Computed values

We ran LDA on MoSeTe (space group P-6m2) and found that its frequency of the lowest Γ-point optical mode (negative values denote imaginary frequencies) is 29.70 cm^-1.

We ran LDA (VWN) on RuPdNi2Ge4 (space group Pm) and found that its electronic density of states near the Fermi level (within about 0.2 eV) is 0.329 states/eV per atom.